formula & symmetry & method & remark & energy of formation [eV per atom] \\
\hline
Y2Sb & P4/nmm & LDA & doubtful: it includes the strain energy of another functional's geometry & -0.91 \\
Nb$_{2}$Sn$_{3}$S$_{7}$Se$_{3}$ & Cm & r2SCAN+D3(BJ) & - & -0.74 \\
Ba$_{2}$Ta$_{15}$O$_{32}$ & R-3 & MACE-MPA-0 (machine-learned potential) & - & -2.92 \\
Sc$_{2}$AsSe & R-3m & OFR2 & doubtful: it includes the strain energy of another functional's geometry & -1.67 \\
PbCd$_{3}$Se$_{4}$ & Pm & PBEsol & - & -0.47 \\
SrYAgSSe$_{2}$ & Cmcm & LAK & doubtful: it includes the strain energy of another functional's geometry & -1.73 \\
RuCu$_{4}$Au$_{4}$ & I4/mmm & PBEsol & - & 0.15 \\
BaSbO2Cl & Cmcm & r2SCAN & - & -2.33 \\
MnFe$_{3}$Co$_{2}$ & Cmmm & HSE06 & doubtful: it includes the strain energy of another functional's geometry & -0.08 \\
AlInV2O8 & C2/m & r2SCAN & - & -2.60 \\
SrAg$_{2}$Te$_{2}$ & P-3m1 & LDA & doubtful: it includes the strain energy of another functional's geometry & -0.65 \\
TaW$_{3}$GeSi$_{7}$ & P4mm & PBEsol & - & -0.40 \\
K$_{4}$In$_{4}$As$_{3}$P & P1 & r2SCAN+D3(BJ) & - & -0.57 \\
quadruple perovskite Al4Mn3YO12 & - & PBEsol & not the ground state & -2.64 \\
AgAuInBSe4 & I-4 & LAK & doubtful: it includes the strain energy of another functional's geometry & -0.28 \\
Sc5Bi & Cmmm & MACE-MPA-0 (machine-learned potential) & - & -0.23 \\
In3Al2P5 & C2/m & HSE06 & doubtful: it includes the strain energy of another functional's geometry & -0.14 \\
epsilon-Fe$_{5}$Al$_{8}$ & - & r2SCAN+rVV10 & doubtful: it includes the strain energy of another functional's geometry & -0.19 \\
HfTa$_{4}$Si$_{3}$ & I4/mcm & HSE06 & doubtful: it includes the strain energy of another functional's geometry & -0.61 \\
NaLiV2Se3S & C2/m & MACE-MPA-0 (machine-learned potential) & - & -0.88 \\
Cd$_{4}$ZnSe$_{2}$Te$_{3}$ & R3m & r2SCAN & - & -0.63 \\
Li$_{2}$SiSe$_{2}$S & Cmc2$_{1}$ & HSE06 & - & -1.04 \\
YFe$_{4}$P$_{12}$ & Im-3 & LDA & doubtful: it includes the strain energy of another functional's geometry & -0.78 \\
Pb$_{3}$SnSe$_{2}$Te$_{2}$ & Cm & PBEsol & - & -0.42 \\
Y$_{8}$RuIrSe$_{6}$ & Immm & PBEsol & - & -1.48 \\
Rb$_{2}$Li$_{2}$ThO$_{4}$ & C2/m & MACE-MPA-0 (machine-learned potential) & - & -2.40 \\
ZrTi2In5 & I4/mmm & PBEsol & - & -0.27 \\
Cs$_{2}$Tl$_{3}$Cl$_{5}$ & C2/m & r2SCAN+SOC & doubtful: it includes the strain energy of another functional's geometry & -1.53 \\
Ta$_{3}$CSe$_{3}$ & R-3 & HSE06+D3(BJ) & doubtful: it includes the strain energy of another functional's geometry & -0.82 \\
Ba$_{2}$Rh & P-3m1 & BEEF-vdW & doubtful: it includes the strain energy of another functional's geometry & -0.22 \\
LaPtGe$_{3}$ & I4mm & r2SCAN & - & -0.80 \\
YSc$_{2}$InN$_{4}$ & C2/m & PBEsol & - & -1.43 \\